Computed values

The band of the symmetric N-C stretch of CH3 bonded to N (one mode per cell) at the reacting site after the step O-Hf(C5H5)(NMe2)2* → O-HfH(C5H5)(NMe2)* + MeN=CH2 (earlier: HfCp(NMe2)3 binds at O-H and loses NMe2 as HNMe2) on hydroxylated (101) face of α-cristobalite SiO2 with 4.9 OH nm⁻² present as single silanols (in-plane cell area of 1.6 nm²) was studied in PBEsol (remark: such values missed their lab check in r2SCAN+rVV10; the product may have lower forms), where its harmonic wavenumber equals 952 cm-1.

Within r2SCAN on HSE06 geometries, a defect pair of niobium incorporated on the hafnium sublattice and fluorine incorporated on the oxygen sublattice (Nb_Hf–F_O) in monoclinic hafnium oxide in P2_1/c, No. 14 (charge 0, spin 1, on the O site with 3 Hf at a mean 2.08 Å, about C1 symmetry, nucleus: O with 3 Hf at 2.13 to 2.21 Å and 1 Nb at 2.20 Å, 2.2 Å from the atom with the most spin) (remark: in a test radical the isotropic part was over 25% off the all-electron value) is found to have an isotropic ¹⁷O hyperfine coupling a of -2.05 MHz and an axial ¹⁷O hyperfine coupling b (A∥ = a + 2b) of -1.85 MHz.